DFT results

Crystal & Symmetry & Method & Remark & Mixing energy relative to Al2HfN2 and Y2HfN2 in the R-3m structure [meV per atom] \\
\hline
Hf2AlY3N4 & Cm & PET-OMAD-S (machine-learned potential) & doubtful: it includes the strain energy of another functional's geometry & 33.37 \\